At the r²SCAN+rVV10 level, cubic lithium silver arsenide Li2AgAs (space group F-43m) shows a net magnetic moment of 0.00 μB per atom.
According to r²SCAN, tetragonal lanthanum copper oxide La4Cu2O (space group I4/mmm) has a volume of 25.6 Å³ per atom.
At the r²SCAN+rVV10 level, the (001) surface plane of monoclinic yttrium indium selenide Y4In2Se7 (space group P21/m) shows an ionization potential of 5.70 eV.
At the rev-vdW-DF2 level, trigonal NbSeS (space group P321) shows a formation energy of -0.99 eV per atom.
At the r²SCAN+U level, β-silver(I) molybdate shows a density of 6.20 g/cm³ and an energy above competing phases of -22 meV/atom. Experimentally, it has a density of 6.18 g/cm³ (cubic, 298 K).
At the r²SCAN+rVV10 level, NbW2Mo2As4 (space group P4/m) shows a net magnetic moment of 0.00 μB per atom.
At the RPBE level, the (110) surface plane of monoclinic sodium titanium selenide NaTiSe4 (space group P21/c) (remark: relaxed again to a b axis 8% longer than its try's) shows an adsorption energy of H by RPBE of 0.33 eV.
At the r²SCAN+rVV10 level, Ag2W5S12 (space group P2) shows a net magnetic moment of 0.00 μB per atom.